Simulation summary

interstitial F in amorphous In-Zn oxide (In:Zn = 1:2), at a site where it rests at charge -1 as a fluoride ion, with F bonded to Zn at 2.00 Å, Zn at 2.35 Å, Zn at 2.36 Å, Fermi level at the conduction band minimum, against ½F2 by HISS (remark: a learned potential made the glass; not checked against measurements; one site in one model) => formation energy in charge state -1 -3.80 eV
AlN (space group P63mc), wurtzite structure, under a constant hydrostatic pressure of 4 GPa, in tension along [0001], other stresses relaxed, stress and strain counted from the hydrostatic state by r²SCAN => min. Al-N distance at max. stress (neighbors defined at zero strain) 1.88 Å, maximum Al–N bond length at peak stress (bonds as defined in the unstrained crystal) 2.22 Å
diffusion of the Si self-interstitial along the (011) twin boundary in C54 TiSi2, lattice parameters labelled so that a < b < c by r²SCAN (remark: not checked against measurements) => defect segregation energy with respect to bulk TiSi2 (negative = bound) -1.12 eV
isolated neutral Al–Tl diatomic system, lowest electronic state found, relative to the separated-atom limit by scalar-relativistic Hartree-Fock (remark: not checked against measurements; lacks spin-orbit coupling, which matters here) => pair potential V(r) at r = 1 Å 135.3 eV, pair potential V(r) at r = 1.1 Å 87.11 eV, pair potential V(r) at r = 1.2 Å 57.23 eV, pair potential V(r) at r = 1.3 Å 38.31 eV, pair potential V(r) at r = 1.4 Å 26.01 eV, pair potential V(r) at r = 1.5 Å 17.79 eV
sapphire (aluminium oxide), Ni_i defect, minimum-energy configuration at every charge state by DD-r2SCAN (remark: not checked against measurements) => transition level ε(0/+1) measured from the VBM 7.98 eV, pressure derivative of the (+1/0) level position above the valence-band maximum 7 meV/GPa, pressure coefficient of the (+1/0) transition level relative to the conduction band, as depth below the CBM 43 meV/GPa
Mg replacing Hf in the Ti3AlC(001)/m-HfO2(001)/Ti3AlC(001) MIM stack, site 2.9 Å from the electrode's outer plane (interface 1), 6 O neighbours, 7.5×10¹³ /cm² by LAK (remark: one site in one model; far spins add noise; not checked against measurements) => formation energy at the electrode's Fermi level (against hcp Mg and hcp Hf) 0.45 eV
electron-impact dissociative attachment of WF4(NH2) gas forming WF3(NH2) and F⁻ by PBE0-D3(BJ)//ωB97X-D3(BJ) (remark: not checked against measurements) => minimum energy thermochemically required for the reaction at 0 K 2.14 eV
6-atom titanium nucleus on clean θ-TaN(0001) (Ta-terminated), most stable configuration found, no reaction with the surface by GGA-PBEsol (remark: the same calculation in r2SCAN+rVV10 missed its lab check; a larger cell may hold a lower, longer shape) => −E_form per atom of the adsorbed cluster, relative to isolated adatoms (positive = stable) 0.17 eV, adatom detachment energy (one atom, final state an isolated adatom) -0.03 eV, energy per atom relative to the bulk metal -0.02 eV, average energy per atom needed to remove all atoms of the cluster from the surface to vacuum as free atoms 5.85 eV, splitting energy into 4-atom + 2-atom adsorbed clusters 0.18 eV, splitting energy into 3-atom + 3-atom adsorbed clusters -0.25 eV